DFT results

Compound	Symmetry	System	Method	Result
Al₃CuNiPt	R3m, no. 160	Ge-for-Ni substitution, 1 out of 4	r2SCAN meta-GGA	cell parameter a 4.059 angstrom; c lattice constant 20.13 angstrom; average distance from the dopant site to its 10 nearest neighbors 2.745 angstrom; change in average atomic volume 1.135 %
S₂SeTeZn₄	Pmm2, no. 25	Cl-for-S substitution (site 1 of 2), biaxial ε_∥ = -3% on (010) ≡ {100}_tet, 25% Cl	DFT (PBEsol)	cell parameter a 3.861 angstrom; b lattice parameter 4.251 angstrom; c lattice constant 10.79 angstrom; average distance from the dopant site to its 4 nearest neighbors 2.566 angstrom; change in average atomic volume 4.200 %
Mo₂SSe₃	P3m1, no. 156	-	PBE+D3(BJ)	cell parameter a 3.244 angstrom; c lattice constant 25.12 angstrom
indium nitride	-	As-for-N substitution, 1 out of 18	DFT (PBEsol)	cell parameter a 3.575 angstrom; c lattice constant 5.795 angstrom; average distance from the dopant site to its 4 nearest neighbors 2.496 angstrom; change in average atomic volume 3.443 %